Calculated properties

With r²SCAN+rVV10, we obtain for Rb$_5$O$_2$ (C2/m) a formation energy of -0.93 eV per atom.
With r²SCAN+U+rVV10, we obtain for La$_3$VO$_6$ (Cmc2$_1$) a formation energy of -3.44 eV per atom.
Calculations on Pr$_3$SbO$_7$ (Cmcm) with r2SCAN yield a formation energy of -3.06 eV per atom.
With r²SCAN+rVV10, we obtain for wurtzite HgTe a formation energy of -0.15 eV per atom. In experiments on HgTe (F-43m), the formation enthalpy is -33.89 kJ/mol.
Calculations on Sc10OS13 (Pm) (no spin) with r2SCAN yield a formation energy of -2.25 eV per atom.
With r²SCAN+rVV10, we obtain for AcBiTe (I4/mmm) a formation energy of -1.45 eV per atom.
Calculations on Ni5O4(AsO4)2 (C2/m) with r2SCAN yield a formation energy of -1.15 eV per atom.
With HSE06+D3, we obtain for BiSb$_3$Te$_6$ (R3m) a formation energy of -0.16 eV per atom.
With r²SCAN+rVV10, we obtain for Y$_4$InTe$_3$ (Pm-3m) a formation energy of -1.35 eV per atom.
With r2SCAN, we obtain for InGa3N4 (P-43m) a formation energy of -0.46 eV per atom.
With HSE06, we obtain for Mg$_6$VO$_8$ (Fm-3m) a formation energy of -2.76 eV per atom.
With r2SCAN, we obtain for AgZn16Sn15As24N8 (P1) a formation energy of -0.09 eV per atom.